{"formula": "hcp silver", "sg": "P63/mmc, no. 194", "case": "neutral C interstitial (C_{i}), 36-atom cell", "xc": "r2SCAN", "mean density of states in a window of roughly ±0.4 eV centred on EF [states/eV per atom]": 0.260}